* Hf2SnS4Se2 (Cm): r²SCAN (remark: doubtful: it includes the strain energy of another functional's geometry) ΔE$_{f}$ -1.28 eV per atom
* Be1 Hg1 S5 Zn3 (No. 160): HSE (remark: without LO-TO splitting) maximum zone-center phonon frequency (no LO-TO splitting) 605 1/cm
* chalcopyrite ZnGeSb$_{2}$, +1.5% equibiaxial strain in (001): r²SCAN unit cell dimension a 6.210 angstrom, length of lattice vector c 12.00 angstrom, calculated density 5.477 g cm⁻³, average nearest-neighbor distance ⟨d$_{NN}$⟩ 2.654 angstrom, shortest Ge nearest-neighbour distance 2.670 angstrom, distance from Ge to its farthest first-shell neighbor 2.670 angstrom
* LiCo$_{2}$P$_{2}$ (No. 139), constrained to the MgCo$_{2}$P$_{2}$ lattice: HSE (remark: without LO-TO splitting) maximum zone-center phonon frequency (no LO-TO splitting) 578 1/cm